{"formula": "nonpolar Pbcn phase of Hf0.5Zr0.5O2 with 3.12% cation-site Sc and 1.56% anion-site F substitution", "case": "stress-free, one quasi-random Zr16Hf15ScO63F cell", "xc": "r2SCAN+rVV10", "volume per cation site [Å³]": 36.67}